Computed values

Q: What does HSE06 give for a Si atom (bonded to 3 Si at 2.35 to 2.39 Å and 1 As at 2.45 Å; bonded to the added As; 0.9 Å into the Si from the interface) at a Si dangling bond (backed by two O and one Si) with As in place of the Si (charge 0; 1.5 Å into the amorphous SiO2 from the interface) in a stack of SiO$_2$/Si(110) interface (remark: one small model of the interface)?
A: The q_Si (IAO, ground state) is -0.15 e.

Task: estimate the HSE06 result for a Si atom (bonded to 4 N at 1.69 to 1.90 Å; 4.9 Å from the defect's centre; 2.4 Å into the amorphous Si3N4 from the interface) at a Si dangling bond (backed by three N) with Al in place of the Si (charge 0; 1.8 Å into the amorphous Si3N4 from the interface) in a stack of layer of SiO$_2$ on top of Si$_3$N$_4$ (remark: one small model of the interface).
Answer: q_Si (IAO, ground state) 1.48 e

Q: What does HSE06 give for a Si atom (bonded to 1 H at 1.61 Å, 1 Si at 2.31 Å and 3 Ge at 2.36 to 2.62 Å; bonded to the added H; 8.0 Å into the Si0.5Ge0.5 from the other interface) at interstitial H (charge -1; 7.9 Å into the Si0.5Ge0.5 from the interface) in a stack of commensurately grown Si$_{0.5}$Ge$_{0.5}$ on the (001) surface of silicon (remark: one small model of the interface)?
A: The q_Si (IAO, ground state) is 0.14 e.